Compound  Symmetry  Case  Functional  Remark  Result
rhombohedral Pt3RhCa2  R-3m  neutral Rh vacancy (V_Rh), 24-atom host supercell  DFT-PBEsol  -  average DOS within approximately ±0.4 eV of the Fermi level 0.551 states/eV per atom
monoclinic SnNb2Hf  P21/m  (100) slab, film 12.7 angstroms in thickness  SOGGA  -  average DOS within approximately ±0.2 eV of the Fermi level 0.942 states/eV per atom
tetragonal In2AgCa3  P4/mmm  (110) slab, film 5.2 angstroms in thickness  DFT-PBEsol  -  electron work function 2.97 eV
orthorhombic Pt2Pd3Yb  Cmmm  -  DFT-r2SCAN  doubtful: two programs disagree under PBEsol  average DOS within approximately ±0.4 eV of the Fermi level 0.711 states/eV per atom